Computed values

We ran r2SCAN and r2SCAN+rVV10 on tetragonal La5GaSe8 in I-4 (remark: signs depend on the cell's orientation) and found that its electronic contribution to the Pockels coefficient r63 is -0.50 pm/V, its electronic contribution to the Pockels coefficient r13 is -0.11 pm/V, its electronic contribution to the Pockels coefficient r41 is -0.52 pm/V and its electronic contribution to the Pockels coefficient r51 is -0.11 pm/V.
We ran r²SCAN on LiEu2(CN2)I3 in Fd-3m and found that its centroid of the Li-projected phonon DOS is 220 cm⁻¹, its centroid of the Eu-projected phonon DOS is 79 cm⁻¹, its centroid of the C-projected phonon DOS is 843 cm⁻¹, its centroid of the N-projected phonon DOS is 549 cm⁻¹ and its centroid of the I-projected phonon DOS is 72 cm⁻¹.